Computed values

diamond-cubic germanium in Fd3̄m, cubic, (C_Ge + V_Ge) complex, at the measured lattice, charge -2, spin 1, about Cs symmetry, nucleus: Ge with 4 Ge at 2.44 to 2.48 Å, 3.55 Å from the atom with the most spin by DFT-HSE06 (remark: the isotropic part lacks core polarization) => principal ⁷³Ge hyperfine value (smallest in size) -5.12 MHz, principal ⁷³Ge hyperfine value (middle in size) -5.24 MHz, principal ⁷³Ge hyperfine value (largest in size) -9.11 MHz
Cl-for-Si substitution at the CoSi₂(111)/3C-SiC(111) coincidence-lattice interface with Si/Si terminations, solute replacing the most compressed Si atom, one per 1.10 nm², 9:13 surface-cell coincidence, 13.9° rotation, strain on SiC 1.5% and 1.5% by DFT-r2SCAN (remark: not checked against measurements; an idealized interface, with no sites tried inside the SiC) => segregation energy from a substitutional site in bulk CoSi2 (negative if bound) 0.48 eV
4H-SiC in P63mc, vanadium (V, which isn't a vacancy) on Si's site, 4H polytype, charge -1, spin 1, on the quasi-cubic site of Si, about C3v symmetry, nucleus: C with 3 Si at 1.84 to 1.85 Å and 1 V at 2.03 Å, 2.03 Å from the atom with the most spin, mean of 3 alike by DFT-HSE06 => principal ¹³C hyperfine value (smallest in size) -11.7 MHz, principal ¹³C hyperfine value (middle in size) -12.6 MHz, principal ¹³C hyperfine value (largest in size) -13.1 MHz, core-polarization part of the isotropic ¹³C hyperfine coupling 1.78 MHz
amorphous In-Ga-Zn oxide (In:Ga:Zn = 1:3:6), Zn atom (bonded to 4 O; 3.62 Å from the defect) at interstitial H (charge -1; as a hydroxyl; nearest metals Zn at 2.4 Å, In at 2.6 Å, Ga at 2.6 Å, Ga at 2.6 Å and Zn at 2.7 Å) by DFT-r2SCAN (remark: such values missed their lab check; a learned potential made the glass; metals trap two of the electrons, and in HSE06 such forms are almost never as stable as charge +1) => quadrupole coupling C_Q of ⁶⁷Zn -28.9 MHz, field-gradient asymmetry η 0.68
m-HfO₂ (1̄11) slab in vacuum (P21/c, 6 cation layers), adsorbate-free, 2 Sc substituted for Hf and 1 O removed per 44 Å² cell, Sc one cation layer below the outermost by PBEsol on r2SCAN+rVV10 geometries (remark: not checked against measurements; includes a move of the O vacancy to the surface) => solution energy (taking up bixbyite Sc2O3 and giving off monoclinic HfO2) 0.438 eV per Sc, change on doping in the vacuum-level step (face near the dopants minus far face) -0.66 eV
Ir(acac)(CO)₂(ads) → Ir(CO)₂(ads) + acac(ads) on Ir(111) at a precoverage of 5.0 O nm⁻², 1.61 nm² cell, acac: acetylacetonate by harmonic transition-state theory on optB88-vdW//rev-vdW-DF2 (remark: the same calculation in rev-vdW-DF2 missed its lab check on clean surfaces' barriers; only an estimate, as no saddle converged; may be too fast, as any rise to the separated fragments isn't counted) => log10 of the forward rate constant in s⁻¹ (200 °C) 2.5, log10 of the forward rate constant in s⁻¹ (300 °C) 4.4, log10 of the forward rate constant in s⁻¹ (400 °C) 5.8, log10 of the reaction probability per collision from the gas (300 °C, if the layer doesn't block it) 0.0
H₂O* + I* → HI* + OH* on Pt(111) by harmonic transition-state theory on rev-vdW-DF2 (remark: this method missed its lab check on barriers; probably too high; no saddle, and the path may rise further) => log10 of the forward rate constant in s⁻¹ (200 °C, per site at unit coverages) -9.5, log10 of the forward rate constant in s⁻¹ (300 °C, per site at unit coverages) -5.6, log10 of the forward rate constant in s⁻¹ (400 °C, per site at unit coverages) -2.8
amorphous SiO2 with 4.1 OH per nm², band of the O-H stretch of OH bonded to Hf (the lower in wavenumber of 2 such; one mode per cell) at the reacting site after the step O-H* + O-Hf(OH)3* → (O)2Hf(OH)2* + H2O (earlier: HfCl4 binds at O-H and loses Cl as HCl, then H2O replaces the grafted group's Cl with OH, releasing HCl (three times)), 1.5 nm² cell by r2SCAN+rVV10 (remark: one small patch, and a learned potential made the glass; the product may have lower forms) => mean length of the stretching bonds 0.961 Å, Cartesian force constant between the bond's two atoms (along the bond) 50.6 eV/Å²
diamond cubic silicon in Fd3̄m, cubic, (Bi_Si + V_Si) complex, charge +1, spin 1, about Cs symmetry, nucleus: Si with 4 Si at 2.35 to 2.36 Å, 3.82 Å from the atom with the most spin, mean of 4 alike by DFT-HSE06 (remark: the ground state is unsure) => net spin on the atom (in its Voronoi cell) 0.031 electrons, net s spin on the atom (in its PAW sphere) 0.003 electrons, net p spin on the atom (in its PAW sphere) 0.011 electrons, net d spin on the atom (in its PAW sphere) 0.001 electrons
chlorinated monoclinic HfO2(-111), with 9.2 Cl per nm², reaction Hf* + Cl* + Hacnac(g) → Hf(acnac)* + HCl(g) (acnac = 4-iminopent-2-en-2-olate) at a top Hf atom (originally bonded to 4 O and 3 Cl), 1.31 nm² cell by HSE06-D3(BJ)//r2SCAN+rVV10 (remark: not checked against measurements; includes the strain of a crowded layer; may include a rearrangement of the surface) => reaction energy of the ligand's uptake -1.15 eV
pristine Cu₂O(111), surface Cu atom (bonded to O, and to C of the adsorbate; 0.5 Å below the adsorbate-free surface's top heavy atom) beside intact adsorbed hexafluoroacetylacetone (enol), θ = 0.81 nm⁻² by r2SCAN+rVV10 (remark: another termination may be more stable; the surface is metastable, as it has a lower form; includes a rearrangement of the slab; at best metastable, as a reacted form is lower) => bond length Cu-O 1.88 Å, bond length Cu-C (to the adsorbate) 1.99 Å
bare Mo(110) surface, band of the umbrella of CH3 bonded to C (mixed with the antisymmetric deformation of CH3 bonded to C; the lower in wavenumber of 2 such; one mode per cell) at the reacting site before the step Et* → CH2=CH2* + H* (earlier: Et is adsorbed alone), cell covering 1.1 square nanometres by r2SCAN+rVV10 (remark: not checked against measurements) => infrared intensity (per cell, field normal to the surface) 3.9 km/mol